Calculated properties

AuGdOSe (space group No. 129)
functional: HSE06 hybrid DFT
mean atomic volume: 19 Å^3/atom

Fe$_{4}$PdPt$_{3}$ (space group No. 99)
functional: PET-OMat-S (machine-learned potential)
C44: 49.85 GPa
Hill-averaged Poisson ratio: 0.369
v$_{L}$ (polycrystal): 4.274 km/s
isotropic aggregate V$_{S}$: 1.944 km/s
θ$_{D}$^el: 271.2 K